Computed values

YNiBC (P4/nmm) by r2SCAN meta-GGA => bulk modulus 169 GPa
CaB4 (P4/mbm) by r2SCAN meta-GGA => C11 384 GPa, C12 66.2 GPa, C13 18.0 GPa, C33 370 GPa, C44 86.5 GPa, C66 120 GPa
C12H14CuF3O2 (P-1) by r2SCAN+rVV10 => ΔE(VB1–VB2) 0.01 eV
La3Ni2Ga4 (C2/m) by r2SCAN meta-GGA => C44 42.5 GPa, C55 27.2 GPa, C66 30.6 GPa, C15 -14.7 GPa, C25 -8.0 GPa, C35 -12.2 GPa
CsEu2Cl5 (I4/mcm) by r2SCAN+rVV10 => magnetic moment 1.75 μB/atom
CaRhPd2B (P4/mmm) by r2SCAN meta-GGA => V_zz at the Pd nucleus -5.24 ×10²¹ V/m², η_Q(Pd) 0.91, magnitude of the Pd quadrupole coupling constant 83.6 MHz, highest NQR transition frequency for Pd 22.5 MHz, V_zz at the B nucleus -0.38 ×10²¹ V/m², η_Q(B) 0.00
Na2GeTeS4 (I-4) by r2SCAN meta-GGA => closest Ge–S contact distance 2.24 Å, closest Te–S contact distance 2.72 Å, closest Na–S contact distance 2.75 Å
BaB2S4 (Cc) by r2SCAN meta-GGA => modulus of elasticity in shear 17.5 GPa, Young modulus 44.4 GPa, Poisson ratio 0.27, crystallographic density D_x 3.15 g/cm³, B 27.5 GPa, universal anisotropy index A^U 1.9